DFT results

amorphous In-Zn-O with In:Zn = 1:5, O atom (bonded to 1 In and 3 Zn; 3.43 Å from the defect) at interstitial H (charge +1; as a hydroxyl; nearest metals Zn at 2.3 Å, Zn at 2.4 Å, Zn at 2.8 Å, Zn at 2.8 Å and Zn at 2.8 Å); HSE06 on r²SCAN geometries (remark: such values missed their lab check; a learned potential made the glass; the sign means little, as η is near 1); quadrupole coupling C_Q of ¹⁷O -2.51 MHz
amorphous In-Ga-O with In:Ga = 1:5, O atom (bonded to 1 In and 2 Ga; 3.42 Å from the defect) at interstitial H (charge -1; as H on metal; nearest metals Ga at 1.5 Å, In at 2.3 Å, Ga at 2.3 Å, Ga at 3.5 Å and Ga at 3.5 Å); r²SCAN (remark: such values missed their lab check; a learned potential made the glass; usually not the lowest form at this charge; includes a lasting rearrangement of the glass); quadrupole coupling C_Q of ¹⁷O 5.43 MHz; field-gradient asymmetry η 0.60
amorphous Ga-Zn-O with Ga:Zn = 1:1, O atom (bonded to 3 Ga; 2.75 Å from the defect) at interstitial H (charge -1; as a hydroxyl; nearest metals Zn at 2.5 Å, Ga at 2.6 Å, Ga at 2.6 Å, Zn at 2.7 Å and Zn at 2.9 Å); HSE06 on r²SCAN geometries (remark: such values missed their lab check; a learned potential made the glass; metals trap two of the electrons); quadrupole coupling C_Q of ¹⁷O 5.98 MHz
amorphous Ga-Zn-O with Ga:Zn = 2:1, O atom (bonded to 3 Ga; to 3 Ga and 1 Zn without the defect; 2.04 Å from the defect) at interstitial H (charge +1; as a hydroxyl; nearest metals Ga at 2.3 Å, Zn at 2.5 Å, Zn at 2.5 Å, Ga at 2.9 Å and Ga at 3.1 Å); LAK on r²SCAN geometries (remark: such values missed their lab check; a learned potential made the glass); quadrupole coupling C_Q of ¹⁷O 4.28 MHz
amorphous In-Ga-O with In:Ga = 3:1, O atom (bonded to 2 In and 1 Ga; 3.07 Å from the defect) at interstitial H (charge -1; as H on metal; nearest metals In at 1.9 Å, In at 2.0 Å, Ga at 2.7 Å, In at 3.2 Å and In at 3.2 Å); HSE06 on r²SCAN geometries (remark: such values missed their lab check; a learned potential made the glass; usually not the lowest form at this charge; includes a lasting rearrangement of the glass); quadrupole coupling C_Q of ¹⁷O 6.13 MHz
amorphous In-Ga-Zn-O (In:Ga:Zn = 1:3:2), O atom (bonded to 3 Ga; 2.90 Å from the defect) at an O vacancy (charge 0; the missing O was bonded to 1 In and 2 Ga; nearest metals Ga at 1.8 Å, In at 1.8 Å, Ga at 2.8 Å, Ga at 3.3 Å and Zn at 3.3 Å); r²SCAN (remark: such values missed their lab check; a learned potential made the glass); quadrupole coupling C_Q of ¹⁷O 5.11 MHz; field-gradient asymmetry η 0.22
amorphous In-Ga-Zn-O (In:Ga:Zn = 1:3:6), O atom (bonded to 2 Ga and 1 Zn; 3.69 Å from the defect) at an O vacancy holding two H (charge +2; as one H on metal and a hydroxyl; the missing O was bonded to 4 Zn; nearest metals Zn at 1.8 Å, Zn at 2.1 Å, Zn at 2.7 Å, Zn at 2.9 Å and Ga at 3.5 Å); r²SCAN (remark: such values missed their lab check; a learned potential made the glass); quadrupole coupling C_Q of ¹⁷O 5.21 MHz; field-gradient asymmetry η 0.50
amorphous In-Ga-Zn-O (In:Ga:Zn = 2:1:3), O atom (bonded to 1 In, 1 Ga and 1 Zn at 1.82 to 2.08 Å), pristine, quenched model 4; HSE06 on r²SCAN geometries (remark: such values missed their lab check; a learned potential made the glass); quadrupole coupling C_Q of ¹⁷O 4.99 MHz
amorphous In-Zn oxide (In:Zn = 2:1), O atom (bonded to 3 In and 1 Zn; to 2 In and 1 Zn without the defect; 3.32 Å from the defect) at interstitial H (charge -1; as H on metal; nearest metals In at 1.8 Å, In at 1.9 Å, Zn at 2.6 Å, In at 3.2 Å and Zn at 3.5 Å); LAK on r²SCAN geometries (remark: such values missed their lab check; a learned potential made the glass; usually not the lowest form at this charge); quadrupole coupling C_Q of ¹⁷O 6.03 MHz
amorphous In-Ga-Zn-O (In:Ga:Zn = 3:2:1), O atom (bonded to 2 In and 1 Ga; 3.12 Å from the defect) at an O vacancy holding one H (charge -1; as H on metal; the missing O was bonded to 2 In and 2 Ga; nearest metals Ga at 1.6 Å, Ga at 1.7 Å, In at 2.5 Å, In at 2.9 Å and In at 3.5 Å); r²SCAN (remark: such values missed their lab check; a learned potential made the glass; metals trap two of the electrons, and in HSE06 such forms are almost never as stable as charge +1; includes a lasting rearrangement of the glass); quadrupole coupling C_Q of ¹⁷O 5.19 MHz; field-gradient asymmetry η 0.29
amorphous In-Ga oxide (In:Ga = 2:1), O atom (bonded to 2 In and 1 Ga at 1.81 to 2.12 Å), defect-free, quenched sample 3; r²SCAN (remark: such values missed their lab check; a learned potential made the glass); quadrupole coupling C_Q of ¹⁷O 5.36 MHz; field-gradient asymmetry η 0.63
amorphous InGaZnO4, O atom (bonded to 2 In, 1 Ga and 1 Zn; 2.82 Å from the defect) at an O vacancy holding one H (charge -1; as H on metal; the missing O was bonded to 1 In, 1 Ga and 1 Zn; nearest metals Zn at 1.7 Å, In at 1.9 Å, Ga at 2.3 Å, Ga at 2.6 Å and Ga at 3.1 Å); r²SCAN (remark: such values missed their lab check; a learned potential made the glass; it may ionize in a larger cell; metals trap two of the electrons, and in HSE06 such forms are almost never as stable as charge +1); quadrupole coupling C_Q of ¹⁷O 3.61 MHz; field-gradient asymmetry η 0.16